Calculated properties

We ran GGA-PBE on Ti2V2Ru3Co5 (P63/mmc) and found that its volume is 13.3 Å³/atom. We ran SevenNet-l3i5 (machine-learned potential) on SnNi3PbS2 (No. 166) ((0001) biaxial strain, ε = -1.2%) and found that its volume is 17.5 Å³/atom. We ran LDA on Ge3C (No. 160) (remark: doubtful) and found that its Fermi-surface average of v_F is 4.650 10⁵ m/s. When alpha-Ta (+1.6% uniaxial strain parallel to [110]) is calculated with BLYP, the D(E) averaged from about 0.2 eV below to about 0.2 eV above E_F is 1.449 states/eV per atom, the Fermi-surface average of v_F is 5.642 10⁵ m/s, the strain energy is 2.268 meV per atom and the uniaxial stress σ (positive in tension) is 2.198 GPa. We ran GGA-PBE on C3Si (No. 160) and found that its volume is 8.2 Å³/atom. When Bi2Sb4Se2Te7 (Cm) (+1.5% biaxial strain in the (100) plane) is calculated with PBE+D3(BJ), the volume is 31.8 Å³/atom. When AlGa2As3 (No. 44) is calculated with GW (G0W0@PBEsol), the calculated minimum direct band gap is 1.415 eV. When ThCr2Si2-type Co2BaAs2 (No. 139) is calculated with RPBE, the D(E) averaged from about 0.2 eV below to about 0.2 eV above E_F is 0.689 states/eV per atom, the spin polarization P close to the Fermi level is 29.85 % and the largest single-site spin moment (m_max) is 0.593 Bohr magnetons. When NiVSi (No. 216) is calculated with GGA-PBE, the D(E) averaged from about 0.2 eV below to about 0.2 eV above E_F is 1.302 states/eV per atom, the Fermi-surface average of v_F is 1.438 10⁵ m/s, the spin polarization P close to the Fermi level is 80.12 % and the largest single-site spin moment (m_max) is 0.713 Bohr magnetons. When ZrHf3CAs3 (No. 38) is calculated with GGA-PBEsol, the D(E) averaged from about 0.2 eV below to about 0.2 eV above E_F is 0.379 states/eV per atom. When Ge2SbGaTe5 (P3m1) is calculated with MS2, the D(E) averaged from about 0.2 eV below to about 0.2 eV above E_F is 0.285 states/eV per atom. When ordered Mg0.5Cd0.5F2 (No. 65) ((010) biaxial strain, ε = +1.5%) is calculated with PET-OMAD-S (machine-learned potential), the volume is 13.5 Å³/atom. When a free-standing 2D crystal of ordered Sn0.5Ge0.5Se0.5Te0.5 (uniaxial strain of +0.8% in the sheet plane, transverse to the shortest primitive vector) is calculated with HSE06@PBE (remark: doubtful: the step to a band edge, which was taken from another method's bands, may not hold here), the VBM depth below vacuum is 3.93 eV. When CoSO4 (No. 63) (external pressure of 1.5 GPa) is calculated with r²SCAN, the total magnetic moment per atom is 0.50 μB/atom. When Ga2Se3 (R-3m) is calculated with PBE+D3(BJ) (remark: without LO-TO splitting), the top zone-centre optical mode is 237 cm^-1. When W3Ag (P2/m) is calculated with LDA (remark: doubtful: it includes the strain energy of another functional's geometry), the formation energy from the elements is 0.48 eV/atom.